Simulation summary

1. CaHgO₂ in R3̄m: HSE theoretical band gap 3.84 eV
2. KBaTaO₄ in I4mm: r²SCAN theoretical band gap 2.54 eV